DFT results

compound; symmetry; case; functional; remark; result
MnI4; #2; Fe(Mn) center, 1 in 6; HSE06; -; "net spin moment of the cell 17 μB; largest spin moment on one atom 4.045 μB"
Ta2VO6; P42/mnm; Cu substituting for Ta, 1 in 8; r2SCAN; not the ground state; "net spin moment of the cell 8 μB; largest spin moment on one atom 1.857 μB"
MgZrSn; -; (001) film, about 8 Å thick (on the ordered crystal's own axes); HSE06; -; theoretical band gap 0.00 eV
La5Ru3Ga2; #199; In(Ga) center, 1 in 8; r2SCAN; -; "lattice constant a 9.934 Å; mean distance from the doped site to its 3 nearest neighbours 2.814 Å; change in volume per atom 0.970 %"
tetragonal bismuthyl chloride; -; free-standing 2D crystal, 1 layer; rev-vdW-DF2; -; cleavage energy 0.38 J/m²
Fr3Sb; #139; -; PBEsol; -; volume 49.2 Å³ per atom
MgY2Se3; -; (001)-oriented slab, about 9 Å thick (on the ordered crystal's own axes); PBEsol+SOC; -; work function 2.41 eV
WAl5; #182; Ru(W) center, 1 in 6; HSE06; -; density of states within about 0.4 eV of the Fermi level 0.174 states/eV per atom
Pt3AgCu8; Pmmm; Cd substituting for Cu (site 4 of 5), 1 in 32; r2SCAN+SOC; -; density of states within about 0.4 eV of the Fermi level 0.406 states/eV per atom
MgRuGa; -; (100)-oriented slab, about 10 Å thick (on the ordered crystal's own axes), with Zn for the outermost Ga; PBEsol; -; "mean distance to the nearest neighbour 2.587 Å; height between the outermost atoms 8.960 Å; distance from a replaced site to the nearest atom of the rest of the film 2.528 Å"
V4N; #221; -; HSE06; -; theoretical band gap 0.00 eV
NbRh2Cu; #123; v(Cu) (q = 0) center, 32-atom cell; GAM; -; density of states within about 0.4 eV of the Fermi level 0.309 states/eV per atom
Y2Co2Zn; #71; Cu(Co) center, 1 in 12; PBEsol; doubtful: it relaxed to a cell whose proportions differ from the given one's by over 8%; "density of states within about 0.4 eV of the Fermi level 0.794 states/eV per atom; spin polarisation near the Fermi level -3.15 %; net spin moment of the cell 1.013 μB; largest spin moment on one atom 0.379 μB"
MoCuAl4; #123; (101)-oriented surface, 16.9 Å film; PBEsol; -; density of states within about 0.2 eV of the Fermi level 0.599 states/eV per atom
HgTlCl; #129; (100)-oriented surface, 8.7 Å film; r2SCAN+SOC; -; surface energy 0.21 J/m²
Pb5S2SeTe2; #12; (010)-oriented surface, 6.5 Å film; HISS; -; ionization energy 4.83 eV
Na2Pb2S3; #12; -; MACE-MPA-0 (machine-learned potential); without LO-TO splitting; highest zone-center phonon 243 cm⁻¹
Ta2NbMoTe8; #44; P(Te) center (site 4 of 4), 3.12% P; rVV10; doubtful: the cells may differ in a second way, such as a distortion that only some of them made, so their differences needn't come from the stated change; density of states within about 0.4 eV of the Fermi level 0.655 states/eV per atom
HfZr2STe5; Cm; sheet, 2 layers; r2SCAN+rVV10; -; density of states within about 0.2 eV of the Fermi level 0.185 states/eV per atom
Ba2As; #139; Sn(As) center, 1 in 10; PET-OMAD-S (machine-learned potential); -; substitution energy 1.05 eV
PdNiCu2; #166; -; HISS; -; theoretical band gap 0.00 eV
Pt3CuAl8; #12; Pb(Pt) center (site 2 of 2), 1 in 9; r2SCAN; -; density of states within about 0.4 eV of the Fermi level 0.337 states/eV per atom
BaMnFeP2; -; (100) film, about 8 Å thick; HSE06; -; "density of states within about 0.2 eV of the Fermi level 0.400 states/eV per atom; spin polarisation near the Fermi level 30.74 %; largest spin moment on one atom 3.597 μB"
RbMgCrF6; #149; (11-20)-oriented surface, 10.5 Å film; r2SCAN; -; surface energy 0.72 J/m²